aqueous conversion of [Co(OH)4(H2O)2]⁻ (octahedral, singlet) to [Co(OH)4(H2O)]⁻ (trigonal bipyramidal, quintet), balanced by liquid water by ωB97M-V/SMD//B3LYP-D4 with no outer waters (remark: not checked against measurements) -> standard Gibbs energy difference (products − reactants) at 25 °C -23.3 kJ mol⁻¹
aqueous conversion of [Zn(C3H3NS)(H2O)5]²⁺ (octahedral, singlet, ligand bound by 1 ring N) to [Zn(C3H3NS)(H2O)4]²⁺ (trigonal bipyramidal, singlet, ligand bound by 1 ring N), balanced by liquid water; ligand, in any protonation state: thiazole by LC-ωPBE-D3(BJ)/SMD//B3LYP-D4 with no outer waters (remark: not checked against measurements) -> standard Gibbs energy difference (products − reactants) at 25 °C 5.1 kJ mol⁻¹
aqueous conversion of H4P2O7 (singlet, closed by a hydrogen bond from an acidic OH to another of its oxygens, protonated at phosphoryl O ×4) to H4P2O7 (singlet, protonated at phosphoryl O ×4), ligand, in any protonation state: pyrophosphate by r²SCAN-D4/SMD//B3LYP-D4 with no outer waters (remark: not checked against measurements) -> standard Gibbs energy difference (products − reactants) at 25 °C 2.4 kJ mol⁻¹
aqueous conversion of [MoO2(C6H6O7)(OH)]⁻ (distorted octahedral, singlet, ligand bound by 1 alcohol O and 2 carboxyl O, protonated at carboxyl O ×2) to [MoO2(C6H6O7)(OH)]⁻ (trigonal bipyramidal, singlet, ligand bound by 1 alcohol O and 1 carboxyl O, protonated at carboxyl O ×2), ligand, in any protonation state: citrate by PBE0-D3(BJ)/SMD//B3LYP-D4 with no outer waters (remark: not checked against measurements) -> standard Gibbs energy difference (products − reactants) at 25 °C 15.2 kJ mol⁻¹
the aqueous conversion of [NiF4(H2O)2]²⁻ (distorted octahedral, triplet) to [NiF4]²⁻ (tetrahedral, triplet), balanced by liquid water by LC-ωPBE-D3(BJ)/SMD//B3LYP-D4 with no outer waters (remark: not checked against measurements; a species may have a lower form) -> standard Gibbs energy difference (products − reactants) at 25 °C -4.1 kJ mol⁻¹
aqueous conversion of [La(NO3)(H2O)7]²⁺ (square antiprismatic, singlet, ligand bound by 1 O) to [La(NO3)(H2O)7]²⁺ (capped square antiprismatic, singlet, ligand bound by 2 O), ligand, in any protonation state: nitrate by ωB97M-V/SMD//B3LYP-D4 with no outer waters (remark: not checked against measurements) -> standard Gibbs energy difference (products − reactants) at 25 °C -10.4 kJ mol⁻¹
aqueous conversion of [In(CH4N2O)(H2O)5]³⁺ (octahedral, singlet, ligand bound by 1 carbonyl O) to [In(CH4N2O)(H2O)6]³⁺ (pentagonal bipyramidal, singlet, ligand bound by 1 carbonyl O), balanced by liquid water; ligand, in any protonation state: urea by PBE0-D3(BJ)/SMD//B3LYP-D4 with no outer waters (remark: not checked against measurements) -> standard Gibbs energy difference (products − reactants) at 25 °C 22.0 kJ mol⁻¹
aqueous conversion of [Cu(HS)(H2O)] (linear, singlet) to [Cu(HS)(H2O)2] (T-shaped, singlet), balanced by liquid water; ligand, in any protonation state: sulfide by LC-ωPBE-D3(BJ)/SMD//B3LYP-D4 with no outer waters (remark: not checked against measurements) -> standard Gibbs energy difference (products − reactants) at 25 °C 8.3 kJ mol⁻¹
the aqueous conversion of [Hf(C2H2O3)(OH)2(H2O)3] (pentagonal bipyramidal, singlet, ligand bound by 1 alcohol O and 1 carboxyl O) to [Hf(C2H3O3)(OH)3(H2O)] (octahedral, singlet, ligand bound by 1 alcohol OH and 1 carboxyl O, protonated at coordinated alcohol O), balanced by liquid water; ligand, in any protonation state: glycolate by r²SCAN-D4/SMD//B3LYP-D4 with no outer waters (remark: not checked against measurements) -> standard Gibbs energy difference (products − reactants) at 25 °C -9.7 kJ mol⁻¹
the aqueous conversion of [Zr(C3H4O3)(OH)2(H2O)3] (distorted pentagonal bipyramidal, singlet, ligand bound by 1 alcohol O and 1 carboxyl O) to [Zr(C3H5O3)(OH)3(H2O)] (octahedral, singlet, ligand bound by 1 alcohol OH and 1 carboxyl O, protonated at coordinated alcohol O), balanced by liquid water; ligand, in any protonation state: L-lactate by PBE0-D3(BJ)/SMD//B3LYP-D4 with no outer waters (remark: not checked against measurements) -> standard Gibbs energy difference (products − reactants) at 25 °C -18.4 kJ mol⁻¹
the aqueous conversion of [Hf(H2PO2)(OH)3(H2O)2] (distorted octahedral, singlet, ligand bound by 1 O) to [Hf(H2PO2)(OH)3(H2O)3] (pentagonal bipyramidal, singlet, ligand bound by 1 O), balanced by liquid water; ligand, in any protonation state: hypophosphite by LC-ωPBE-D3(BJ)/SMD//B3LYP-D4 with no outer waters (remark: not checked against measurements) -> standard Gibbs energy difference (products − reactants) at 25 °C 32.9 kJ mol⁻¹
aqueous conversion of [Zn(C8H4O4)(H2O)5] (octahedral, singlet, ligand bound by 1 carboxyl O) to [Zn(C8H4O4)(H2O)3] (trigonal bipyramidal, singlet, ligand bound by 2 carboxyl O), balanced by liquid water; ligand, in any protonation state: phthalate by LC-ωPBE-D3(BJ)/SMD//B3LYP-D4 with no outer waters (remark: not checked against measurements) -> standard Gibbs energy difference (products − reactants) at 25 °C -11.3 kJ mol⁻¹